{"compound": "amorphous form of InGaZnO4", "system": "O atom (neighbours Ga at 1.91 Å (which has 5 O), Zn at 2.01 Å (5 O), In at 2.08 Å (4 O); 2.61 Å from the defect) at an O vacancy (charge 0; the missing O was bonded to 2 In, 1 Ga and 1 Zn; nearest metals In at 1.8 Å, Zn at 1.9 Å, Ga at 2.2 Å, In at 2.7 Å and Zn at 3.2 Å)", "method": "LAK with a full core hole on r2SCAN geometries", "remark": "such values missed their lab check; a learned potential made the glass", "chemical shift of the O K absorption edge onset vs. the same atom with the defect absent [eV]": -0.34, "shift in the center of gravity of the O K-edge absorption relative to the same atom without the defect [eV]": -0.22}